Computed values

## InBaNaS3 (space group Cmcm, #63)
r2SCAN+rVV10 results
volume per atom: 25.4 A^3/atom

## Mg5Y6Sb (space group Cmmm, #65)
DFT-r2SCAN results
ΔHf: -0.29 eV per atom